Computed values

Sc2FeCuCo4C2 [I4/mmm, no. 139] by SOGGA -> computed energy band gap 0.0 eV
Cs2TiBr5I [I4mm, no. 107], +1% biaxial strain in the (110) plane, other dimensions held by HSE06 -> computed energy band gap 2.4 eV
Ba2InO3Cl [P4/nmm] by WC -> computed energy band gap 2.0 eV
TiCu2Al [F-43m], on the lattice of TiCu2Ga by HISS -> computed energy band gap 0.0 eV